Calculated properties

We ran HSE12s on the (010) facet of orthorhombic Ca$_3$Mg$_2$In$_2$ (space group Immm) (10.0 Å film) and found that its density of states N(E) averaged over approximately E$_F$ ± 0.2 eV is 0.694 states/eV per atom.

We ran r²SCAN on a neutral In-site vacancy (VIn) (site 1 of 3) in a sheet of In$_7$GaSe$_8$ (32-atom cell) (remark: doubtful) and found that its total spin moment m$_s$ of the cell is 0.333 μB and its largest atomic spin magnetic moment is 0.045 μB.

When Pt-site Re (RePt) (10-fold site) in orthorhombic Pt$_3$Ge$_2$ (space group Cmcm) (16.7% Re) is calculated with r²SCAN, the lattice parameter a is 3.447 angstrom, the lattice constant b is 12.14 angstrom, the lattice parameter c is 7.658 angstrom, the average distance from the dopant site to its 10 nearest neighbors is 2.729 angstrom and the per-atom volume change ΔV/V$_0$ is -1.009 %.

We ran HSE on a (101) thin film of VMo$_4$Si$_3$ (about 11 Å thick (on the ordered crystal's own axes), with Nb for the outermost Mo) and found that its work function Φ is 3.92 eV.

When Sn-site As (AsSn) in rhombohedral ScSnO$_2$ (space group R$\bar{3}$m) (1 in 7) is calculated with r²SCAN, the lattice parameter a is 3.197 angstrom, the lattice parameter c is 19.93 angstrom, the average distance from the dopant site to its 2 nearest neighbors is 2.185 angstrom and the per-atom volume change ΔV/V$_0$ is -1.098 %.

When Ga10AlInSb8As4 (space group P1) is calculated with r²SCAN, the theoretical band gap E$_g$ is 0.23 eV.

We ran EAM (force field) on TiCu3 (space group Fm-3m) and found that its atomic volume is 13.7 Å3/atom.

When a neutral vacancy on the In sublattice in InGaAl2N4 (space group Amm2) (32-atom supercell, referenced to the pure elements) is calculated with DFT-LDA (remark: doubtful: it includes the strain energy of another functional's geometry), the defect formation enthalpy ΔH$_f$ is 6.20 eV.

When Sr-site Ba (BaSr) in orthorhombic Sr$_2$Mg$_4$SnGe$_3$ (space group C222) (1 in 6) is calculated with HISS (remark: doubtful), the density of states N(E) averaged over approximately E$_F$ ± 0.4 eV is 0.138 states/eV per atom.

When N-site As (AsN) in hexagonal Ti$_3$GeN$_2$ (space group P6$_3$/mmc) (1 in 16) is calculated with GGA-PBEsol, the substitution energy is 5.24 eV.

When orthorhombic AgCu (space group Cmmm) is calculated with PET-MAD-S 1.6 (machine-learned potential), the bulk modulus K is 107 GPa.

We ran AK13 on a neutral native Cr interstitial (Cr$_{i}$) in rhombohedral Zn$_2$Cr$_3$AlSe$_8$ (space group R$\bar{3}$m) (28-atom cell) and found that its total spin moment m$_s$ of the cell is 24 μB and its largest atomic spin magnetic moment is 4.031 μB.